Simulation summary

DD-r2SCAN gives Sb on Ga's site in InGaZnO4 [P2/m] (with its cations ordered, in its lowest form at each charge) (remark: not checked against measurements) a charge-state +2 relaxation volume, Fermi level pinned to the valence band edge of 11.9 Å3, a defect relaxation volume in charge state +2 at EF = E_CBM of 19.3 Å3, a gradient of formation energy against tensile biaxial strain, (001) plane, charge +2, p-type limit (EF at VBM) of 51 meV/% and a formation energy strain slope, uniaxial tension ∥ [100], q = +2, EF − E_VBM = 0 of -10 meV/%.
r²SCAN predicts that Ru_Al in intermetallic Ru2Al3 [I4/mmm] (site point group 4mm, Wyckoff multiplicity 4) has a defect relaxation volume (125-site supercell) of 1.1 Å3, a Bader charge of the Ru antisite atom of -1.27 e and a magnetic moment of the antisite Ru atom of 1.05 μ_B.
DD-r2SCAN predicts that Ru_Ge in Ge (ground-state structure at each charge state q) has an Ω_rel at q = 0 of -4.1 Å3, a slope of the defect formation energy versus biaxial strain in the (001) plane (tensile positive) for charge state 0 of 24 meV/% and a dE_f/dε (uniaxial stress ∥ [110], tensile ε > 0, q = 0) of 12 meV/%.
GGA-PBEsol gives Fe_Co in face-centered cubic Co (remark: the same calculation in RPBE missed its lab check) a relaxation volume ΔV_rel of 0.9 Å3, a slope of the defect formation energy versus biaxial strain in the (111) plane (tensile positive) of -19 meV/% and a strain derivative of the defect formation energy under uniaxial tension along [100] of -4 meV/%.
HSE gives a nearest-neighbor P_Si–O_C pair in zinc blende SiC (ground-state structure at each charge state q) (remark: not checked against measurements) a charge-state +1 relaxation volume, Fermi level pinned to the valence band edge of 0.4 Å3, a defect relaxation volume in charge state +1 at EF = E_CBM of 0.0 Å3, a gradient of formation energy against tensile biaxial strain, (001) plane, charge +1, p-type limit (EF at VBM) of -7 meV/%, a dE_f/dε for uniaxial stress ∥ [110] (ε > 0 in tension, q = +1, EF = E_VBM, min. over orientations) of -91 meV/% and a formation energy change per unit tensile strain under [110] uniaxial stress, highest value over orientations, q = +1, EF at the valence band maximum of 83 meV/%.
HSE predicts that a nearest-neighbor Ga_Hf–F_O pair in ordered Hf0.5Zr0.5O2 [Pc] (ordered alloy, lowest-energy configuration for each charge state) (remark: not checked against measurements) has an Ω_rel at q = 0 of -0.6 Å3, a slope of the defect formation energy versus biaxial strain in the (001) plane (tensile positive) for charge state 0 of 1 meV/% and a dE_f/dε (uniaxial stress ∥ [100], tensile ε > 0, q = 0) of -23 meV/%.
r²SCAN gives a nearest-neighbor H_i–C_O pair in β-Ga2O3 [C2/m] (ground-state structure at each charge state q) (remark: not checked against measurements) a charge-state +1 relaxation volume, Fermi level pinned to the valence band edge of 8.4 Å3, a defect relaxation volume in charge state +1 at EF = E_CBM of 15.6 Å3, a gradient of formation energy against tensile biaxial strain, (001) plane, charge +1, p-type limit (EF at VBM) of -273 meV/% and a formation energy strain slope, uniaxial tension ∥ [100], q = +1, EF − E_VBM = 0 of -112 meV/%.
RPBE gives a nearest-neighbor V_Nb–Pt_Nb pair in Nb (most stable configuration on the diffusion path) (remark: the same calculation in PBEsol missed its lab check) a relaxation volume ΔV_rel of -11.7 Å3.